Computed values

| Crystal | Symmetry | Functional | Mean Au–neighbor distance (2 nearest neighbors) [Å] |
|---|---|---|---|
| SrAuO2 | C2/m | DFT-r2SCAN | 2.025 |